DFT results

compound, case, method, remark, quadrupole coupling C_Q of ¹⁷O [MHz]
a-InGaZnO4 at a low density of 5.24 g/cm³, "O atom (bonded to 1 In, 1 Ga and 2 Zn at 1.87 to 2.09 Å), quenched structure 6, no defects", r²SCAN with semicore states, such values missed their lab check; a learned potential made the glass, 3.24